{"formula": "gas-phase dissociative ionization e⁻ + SiF4(py) → SiF4⁺ + pyridine + 2 e⁻", "case": "py: pyridine", "xc": "PBE0-D3(BJ)//ωB97X-D3(BJ)", "remark": "not checked against measurements", "thermochemical threshold energy at 0 K [eV]": 15.35}
{"formula": "process InBr3(CO)(g) + e⁻ → InBr2(CO)(g) + Br⁺(g) + 2e⁻", "xc": "PBE0-D3(BJ)//ωB97X-D3(BJ)", "remark": "not checked against measurements", "thermochemical threshold energy at 0 K [eV]": 14.98}
{"formula": "reaction SiCl(NCO)(g) + e⁻ → Si(NCO)⁺(g) + Cl(g) + 2e⁻", "xc": "CCSD(T)//ωB97X-D3(BJ)", "remark": "not checked against measurements", "thermochemical threshold energy at 0 K [eV]": 11.32}
{"formula": "the gas-phase dissociative electron attachment e⁻ + TiF(OH)2 → TiF(OH)⁻ + OH", "xc": "ωB97M-V//ωB97X-D3(BJ)", "remark": "not checked against measurements", "thermochemical threshold energy at 0 K [eV]": 4.34}
{"formula": "gas-phase dissociative electron attachment e⁻ + Zr(OMe)4(NH3) → Zr(OMe)3(NH3)⁻ + OCH3", "xc": "r²SCAN-D4//ωB97X-D3(BJ)", "remark": "not checked against measurements", "thermochemical threshold energy at 0 K [eV]": 4.43}
{"formula": "gas-phase dissociative ionization e⁻ + ZnEt(SH) → Zn(SH)⁺ + C2H5 + 2 e⁻", "xc": "CCSD(T)//ωB97X-D3(BJ)", "remark": "not checked against measurements", "thermochemical threshold energy at 0 K [eV]": 11.13}
{"formula": "dissociative attachment of a free electron to SbH2F (gas phase, products SbH2⁻ and F)", "xc": "ωB97M-V//ωB97X-D3(BJ)", "remark": "not checked against measurements", "thermochemical threshold energy at 0 K [eV]": 2.98}
{"formula": "gas-phase dissociative ionization e⁻ + GeHEt2 → GeHEt⁺ + C2H5 + 2 e⁻", "xc": "ωB97M-V//ωB97X-D3(BJ)", "remark": "not checked against measurements", "thermochemical threshold energy at 0 K [eV]": 10.06}